{"formula": "monoclinic gallium orthovanadate (GaVO4)", "sg": "P2/c, no. 13", "xc": "r2SCAN+U", "theoretical bandgap [eV]": 1.9}